Calculated properties

Compound  Space group  Case  Theory  Result
La2PtGa5  Cmcm, no. 63  -  DFT-r2SCAN  imaginary part of the interband dielectric function at 3 eV 18; imaginary part of the interband dielectric function at 5 eV 7.1
Ca2Sc2Sn2O  I4/mmm, no. 139  -  DFT-r2SCAN  lightness (L*) 70; CIELAB a* 0.00; CIELAB yellow-blue coordinate b* -2; chroma (C*ab) 2
RbLi2SnF8  P-1, no. 2  -  DFT-r2SCAN  net spin moment with SOC 1.00 μB per formula unit
LaSiF7  P2_1/m, no. 11  -  DFT-HSE06  calculated band-gap energy 9.64 eV
Pd12InSb3  P4/mmm  -  DFT-r2SCAN  lightness (L*) 85; CIELAB a* -1; CIELAB yellow-blue coordinate b* 2; chroma (C*ab) 2
Li2BaSrAsP  P3m1, no. 156  -  DFT-r2SCAN  Ba-site Vzz -5.38 ×10²¹ V/m²; EFG asymmetry parameter η at the Ba site 0.00; Ba quadrupolar coupling constant CQ (absolute value) 30.7 MHz; highest nuclear quadrupole resonance frequency of barium 15.3 MHz; Sr-site Vzz -0.75 ×10²¹ V/m²; EFG asymmetry parameter η at the Sr site 0.00
Na2NiGaO4  P2/m, no. 10  -  r2SCAN+U  mh* along a 0.99 m_0; effective hole mass parallel to b 3.3 m_0; out-of-plane hole effective mass (⊥ ab) 30 m_0
TbCu4Al8  I4/mmm  -  DFT-r2SCAN  real permittivity ε′ at 633 nm -3.0; optical dielectric constant (imaginary part, 633 nm) 33
Y3MgIn  Cmcm, no. 63  -  DFT-r2SCAN  plasma frequency 2.17 eV; rms electron group velocity at EF 2.91 ×10⁵ m/s; ρ0λ product 32.5 ×10⁻¹⁶ Ω m²; lowest free-carrier plasma energy 1.91 eV; max. plasma freq. 2.38 eV; ρλ along the most favorable axis 27.1 ×10⁻¹⁶ Ω m²
Ti2C  R-3m  -  DFT-r2SCAN  average volume per atom 13.2 Å^3/atom
Ba2RhPtN  P4/mmm, no. 123  -  r2SCAN+rVV10  average partial charge on barium by Bader partitioning 1.30 e; average partial charge on rhodium by Bader partitioning -0.06 e; average partial charge on platinum by Bader partitioning -1.30 e; average partial charge on nitrogen by Bader partitioning -1.25 e
Ca2YGaTe5  Cmc2_1, no. 36  -  r2SCAN+rVV10  electron DOS mass mde 0.46 m_0; 300 K effective density of conduction-band states NC 7.9e+18 per cm³; energy offset of the second conduction band from the first 0.20 eV; mh* 0.96 m_0; mdh* 1.9 m_0; 300 K effective density of valence-band states NV 6.7e+19 per cm³
Ag4Zn7Al  Cm, no. 8  -  DFT-r2SCAN  C11 157 GPa; C12 60.7 GPa; C13 79.9 GPa; C22 140 GPa; C23 62.1 GPa; C33 167 GPa
Ti2Rh2SbAs  Pm  -  r2SCAN shifted to the HSE06 gap  RI at 589 nm (vibration direction 3° from a) 4.88; RI at 589 nm (along b) 4.88; n (λ = 589 nm, E nearly ⊥ ab) 4.92
Sr2CrMoO6  C2/m, no. 12  -  r2SCAN+U  electron DOS mass mde 3.9 m_0; 300 K effective density of conduction-band states NC 1.9e+20 per cm³; CB1–CB2 separation within the CBM spin channel 0.00 eV; mh* 1.7 m_0; mdh* 3.2 m_0; 300 K effective density of valence-band states NV 1.4e+20 per cm³
Zn2GeSe4  I-4  -  DFT-r2SCAN  Ge-site Vzz -0.031 ×10²¹ V/m²; EFG asymmetry parameter η at the Ge site 0.00; Ge quadrupolar coupling constant CQ (absolute value) 0.147 MHz; highest nuclear quadrupole resonance frequency of germanium 0.025 MHz; Se-site Vzz 29.3 ×10²¹ V/m²; EFG asymmetry parameter η at the Se site 0.61
Sr2MgIrO6  I4/m  193Ir Mössbauer spectrum  DFT-r2SCAN  isomer shift (IS) at the Ir site relative to Ir metal 0.97 mm/s
Ni5SnB  P4/mmm, no. 123  -  DFT-r2SCAN  bare Drude plasma energy 3.63 eV; position of the lowest plasmon resonance 16.70 eV; quasi-static Q_LSPR (−ε1/ε2) at 633 nm 0.08; solar absorptivity of the opaque material 38 %; fraction of daylight transmitted by a 10-nm-thick film 19 %; width of the photon-energy range with hyperbolic dispersion 0.00 eV
ScTa2Ru2  Cmcm, no. 63  -  DFT-r2SCAN  average partial charge on scandium by Bader partitioning 1.50 e; average partial charge on tantalum by Bader partitioning 0.66 e; average partial charge on ruthenium by Bader partitioning -1.41 e
C8H18Cl2N2O2Zn  P-1, no. 2  -  r2SCAN+rVV10  conduction-band effective mass 1.70 m_0
BaAg2SiTe2Se2  C2, no. 5  -  r2SCAN+rVV10  C44 19.1 GPa; C55 8.6 GPa; C66 17.7 GPa; C15 4.4 GPa; C25 -2.8 GPa; C35 -2.4 GPa
LaCo  P6_3/mmc, no. 194  -  DFT-r2SCAN  average volume per atom 23.4 Å^3/atom
SnSb  Cmcm, no. 63  Sb-121 Moessbauer spectrometry  r2SCAN+rVV10  Sb isomer shift relative to InSb -1.60 mm/s; e²qQ for Sb -6.25 mm/s; Sb-site Vzz 14.3 ×10²¹ V/m²; EFG asymmetry parameter η at the Sb site 0.82
YZr4Zn5  P4/mmm, no. 123  -  DFT-r2SCAN  compression modulus 102 GPa